diamond cubic silicon, tellurium on a lattice site neighboring a monovacancy (Te_Si–V_Si), q = 0, S = 1, approx. C3v by PBEsol on HSE06 geometries (remark: such values missed their lab check; the ground state is unsure; not corrected for spin contamination) → ZFS parameter D (spin-spin only) 527 MHz, magnitude of the transverse zero-field splitting from dipolar spin-spin coupling alone 0.00 MHz
4H-silicon carbide (space group #186), vanadium incorporated on the silicon sublattice neighboring a silicon monovacancy, 4H structure, defect charge -1, electron spin 1, one hexagonal and one quasicubic Si lattice site, nearly Cs-symmetric by HSE06 (remark: such values missed their lab check; not corrected for spin contamination; values under 150 MHz may be the supercell's) → ZFS parameter D (spin-spin only) 1967 MHz, magnitude of the transverse zero-field splitting from dipolar spin-spin coupling alone 123 MHz
diamond (carbon), beryllium on a lattice site neighboring nitrogen on a lattice site (Be_C–N_C), q = +1, S = 1, approx. C3v by PBEsol on HSE06 geometries (remark: such values missed their lab check; not corrected for spin contamination) → ZFS parameter D (spin-spin only) 1509 MHz, magnitude of the transverse zero-field splitting from dipolar spin-spin coupling alone 0.00 MHz
Si2N2O (space group Cmc21), B on Si's site next to N on O's site, charge 0, spin 1, about C1 symmetry by r2SCAN on HSE06 geometries (remark: such values missed their lab check; not corrected for spin contamination) → ZFS parameter D (spin-spin only) 39764 MHz, magnitude of the transverse zero-field splitting from dipolar spin-spin coupling alone 259 MHz
magnesium oxide (space group #225), nitrogen incorporated on the oxygen sublattice neighboring a magnesium monovacancy (N_O–V_Mg), net charge +1, S = 1 spin state, roughly Cs-symmetric by HSE06 (remark: such values missed their lab check; not corrected for spin contamination) → ZFS parameter D (spin-spin only) 41131 MHz, magnitude of the transverse zero-field splitting from dipolar spin-spin coupling alone 170 MHz